{"formula": "Ca2AlO4", "sg": "I4/mmm", "xc": "Meep, on r2SCAN", "wire-grid extinction ratio at 248 nm [dB]": 0.0, "wire-grid transmittance at 248 nm [%]": 99}
{"formula": "SrIrSi3", "sg": "I4mm", "xc": "r2SCAN, for the best-conducting or the mean polarisation", "remark": "above a zero of ε1 at 1.92 eV that is too damped to count", "energy of the lowest plasmon for the best-conducting or the mean polarisation [eV]": 16.39}
{"formula": "Bi4Te2S", "sg": "R-3m", "xc": "LDA", "density [g/cm³]": 8.69, "energy above competing phases [meV/atom]": 0, "states at Fermi level [per eV per atom]": 0.02, "experiment": "density 8.3 g/cm³ (joséite-B, measured on natural mineral)"}
{"formula": "CsGdSiS4", "sg": "P2_12_12_1", "xc": "r2SCAN", "remark": "with a line 94% as strong at 542 cm⁻¹", "strongest infrared line [cm⁻¹]": 498}